Computed values

Within r2SCAN, Li$_{3}$Pd$_{2}$ in R$\bar{3}$m, no. 166 is found to have an E$_{form}$ of -0.32 eV/atom.
LuRuC in P42/mmc was studied in r²SCAN+rVV10, where its E$_{form}$ equals -0.33 eV/atom.
Within PBEsol, NaMgBO3 in C2/c is found to have an E$_{form}$ of -2.45 eV/atom.
Hf2PdH2 in I4/mmm was studied in r2SCAN, where its E$_{form}$ equals -0.56 eV/atom.
LaPS in Pnma was studied in r²SCAN+rVV10, where its E$_{form}$ equals -1.87 eV/atom.
tungsten sulfide selenide in P$\bar{6}$m2, no. 187 was studied in rev-vdW-DF2, where its E$_{form}$ equals -0.71 eV/atom.
Within HSE06, ordered ZnSe$_{0.5}$S$_{0.5}$ in P$\bar{4}$m2, no. 115 is found to have an E$_{form}$ of -0.91 eV/atom.
Within r2SCAN, LiTi$_{2}$Rh$_{4}$In in P4/mmm, no. 123 is found to have an E$_{form}$ of -0.74 eV/atom.
Within rev-vdW-DF2, Na2CdSn in P63/mmc is found to have an E$_{form}$ of -0.22 eV/atom.
Within r2SCAN, Ca$_{2}$CuSi$_{3}$ in Imm2, no. 44 is found to have an E$_{form}$ of -0.47 eV/atom.
KNa$_{5}$H$_{5}$F in C2/m, no. 12 was studied in r²SCAN+rVV10, where its E$_{form}$ equals -0.71 eV/atom.
Y2Zr3O9 in P1 was studied in HSE06, where its E$_{form}$ equals -3.65 eV/atom.
Within r2SCAN, TaVOs in I4mm, no. 107 is found to have an E$_{form}$ of -0.36 eV/atom.
Within r2SCAN, Mg$_{3}$Al$_{2}$B$_{2}$ in P$\bar{6}$m2, no. 187 is found to have an E$_{form}$ of -0.03 eV/atom.
Within rev-vdW-DF2, TlGeCl$_{3}$ in R3c, no. 161 is found to have an E$_{form}$ of -1.04 eV/atom.
K$_{2}$Pb$_{7}$ in P$\bar{3}$m1, no. 164 was studied in r2SCAN, where its E$_{form}$ equals -0.18 eV/atom.